{"formula": "amorphous In-Ga-Zn oxide (In:Ga:Zn = 1:3:2)", "case": "O atom (bonded to 3 Ga; 3.01 Å from the defect) at an O vacancy (charge +2; the missing O was bonded to 1 Ga and 2 Zn; nearest metals Zn at 2.4 Å, Zn at 2.6 Å, Ga at 2.8 Å, Ga at 3.4 Å and Ga at 3.4 Å)", "xc": "HSE06 on r2SCAN geometries", "remark": "such values missed their lab check; a learned potential made the glass", "quadrupole coupling C_Q of ¹⁷O [MHz]": 6.47}
{"formula": "corundum (aluminium oxide)", "case": "hafnium substitutional on aluminum (Hf_{Al}), charge 0, spin 1/2, about C3 symmetry, nucleus: Hf with 6 O at 2.02 to 2.17 Å, part of the defect and with the most spin", "xc": "PBEsol on HSE06 geometries", "net spin on the atom (in its Voronoi cell) [electrons]": 0.511}
{"formula": "dissociative electron ionisation of an isolated TaOF2 molecule into TaOF⁺, atomic fluorine and 2 outgoing electrons", "xc": "PBE0-D3(BJ)//ωB97X-D3(BJ)", "remark": "not checked against measurements", "thermochemical threshold energy at 0 K [eV]": 14.75}
{"formula": "clean Sb-terminated Si(001)-(2×1)", "case": "neutral Sn atom on Si's site, 2.36 nm² slab cell", "xc": "rev-vdW-DF2//r2SCAN+rVV10", "remark": "r2SCAN+rVV10 missed its lab check; includes a rearrangement of the surface", "segregation energy from the ninth atomic layer to the third atomic layer (under a dimer row) (negative if favourable) [eV]": 0.14}
{"formula": "amorphous Ta2O5 film surface with an areal OH density of 4.7/nm²", "case": "MoCl5 adsorbed on a full inhibitor layer of aniline (bound by aniline + OH* → C6H6N* + H2O; 3.9 per nm²), lateral cell area: 1.27 nm²", "xc": "r2SCAN+rVV10", "remark": "not checked against measurements; its electronic state is in doubt; one patch of a glass that a learned potential made; the adsorbed precursor is ionized, so this holds only at about one per cell; the slab has a lower form", "molecular adsorption energy (negative if bound) [eV]": -0.93}
{"formula": "monoclinic HfO2(001) between TaN(001) electrodes", "case": "O atom (bonded to 2 Hf at 1.91 to 1.94 Å with an angle of 134°; 3.2 Å into the monoclinic HfO2(001) from the electrode's outer plane) in a stack", "xc": "r²SCAN", "remark": "one small model of the interface; the stack has a lower, rebuilt form", "Bader charge of O (ground state) [e]": -1.27, "gain of electrons on the atom with a core hole (in the bands within about 1 eV of the Fermi level)": 0.00}
{"formula": "trinickel silicide (Ni3Si)", "sg": "Pm-3m, cubic", "case": "carbon displaced off-center from the silicon lattice site", "xc": "PBEsol + defect scattering theory", "remark": "not checked against measurements; may not be converged with the cell's size", "residual resistivity in the dilute limit [μΩ cm per at.%]": 19.8}
{"formula": "the gas-phase ion-pair formation e⁻ + SiCpF2 → SiF2⁻ + Cp⁺ + e⁻", "xc": "B2GP-PLYP-D3(BJ)//ωB97X-D3(BJ)", "remark": "not checked against measurements", "thermochemical threshold energy at 0 K [eV]": 9.01}
{"formula": "Si–Si bond rupture in aqueous medium with HF as the etching species (silicon represented by the cluster Si(SiH3)2(OH)–SiH3)", "case": "6 additional explicit water molecules, 1 M etchant, associative pathway, not the lowest path found", "xc": "PBE0-D3(BJ)/SMD//B3LYP-D4", "remark": "this method missed its lab check", "Gibbs energy barrier at 25 °C (largest rise from the reactants or any minimum reached first) [kJ/mol]": 100.4}
{"formula": "gaseous P(OEt)", "case": "name: ethoxophosphorus", "xc": "ωB97M-V without VV10//ωB97X-D3(BJ)", "dipole moment [D]": 1.95}
{"formula": "uncovered (111) face of copper", "case": "N atom (in C6H18N3Ti; bonded to 2 C and Ti; one of 3 alike) of the adsorbed product of the step Ti(NMe2)4 → Ti(NMe2)3* + NMe2*, adsorbed at an areal density of 1.14/nm²", "xc": "PBEsol ΔSCF on r2SCAN+rVV10 geometries", "remark": "its lab check passed, but had no case like this; the product may have lower forms", "core-level N 1s binding energy (from the Fermi level, calibrated to one measured line) [eV]": 398.20}
{"formula": "N-for-O substitution at the (010)-plane 180° ferroelectric domain wall in o-phase (Pca2_1) HfO2", "case": "with the tetragonal pattern reversed and the polar layers in register, which is locally Pbca, charge -1, defect at (0.25, 0.25, 0.25) of the non-polar parent's cell, 4-fold O site, one defect per 53 Å² of wall, wall moving with oxygen staying in its cation tetrahedron", "xc": "HSE06 on r2SCAN+rVV10 geometries", "remark": "not checked against measurements; uncorrected for its images' field, which can attract the wall", "barrier for the wall to step through the defect (easier direction) [eV]": 2.089, "barrier for the wall to step through the defect (harder direction) [eV]": 2.094, "highest overall climb for the wall to pass the defect (easier direction) [eV]": 2.089, "highest overall climb for the wall to pass the defect (harder direction) [eV]": 2.094}
{"formula": "solid Zr(C9H18N2O)2 (C9H18N2O has SMILES CC1(C)C[N-]CCOCC[N-]C1)", "case": "molecular crystal, space group P21/c, 4 formula units per primitive cell", "xc": "rev-vdW-DF2", "mean Zr-N bond length [Å]": 2.106, "mean Zr-O bond length [Å]": 2.555, "shortest intermolecular H-H contact [Å]": 2.07, "shortest intermolecular C-H contact [Å]": 2.76, "shortest intermolecular O-H contact [Å]": 2.57}
{"formula": "reaction SiH2Cl2* → SiH2Cl* + Cl* on Co/Si-terminated CoSi(100) precovered with 8.5 Cl per nm²", "case": "simulation cell of 1.17 nm² in the surface plane", "xc": "r2SCAN+rVV10//rev-vdW-DF2", "remark": "not checked against measurements; the surface itself rearranges; it may split as it lands; the layer rearranges into a higher form than its reference, and a lower one may exist; the slab's lower magnetic state isn't used", "reaction energy (each species adsorbed separately) [eV]": 1.59}
{"formula": "the gas-phase reaction BMe3(PMe3) → BMe3 + PMe3", "xc": "a collision-limit estimate on r2SCAN-D4//PBE0-D3(BJ)", "remark": "not checked against measurements", "log10 of an upper bound on the high-pressure rate constant in s⁻¹ (200 °C)": 11.1, "log10 of an upper bound on the high-pressure rate constant in s⁻¹ (300 °C)": 12.4}
{"formula": "N(ads) on the W (110) facet", "case": "1.8 nitrogen atoms per square nanometre, energetically most favourable site", "xc": "rev-vdW-DF2", "largest displacement of a host atom [Å]": 0.08, "strain energy of the host lattice [eV]": 0.12}